We ran GGA-PBEsol on zinc-blende ZnTe and found that its shortest Zn–Te distance around Zn (×4) is 2.63 Å and its force constant k of the Zn–Te stretch (4 nearest Te atoms) is 3.7 eV/Å².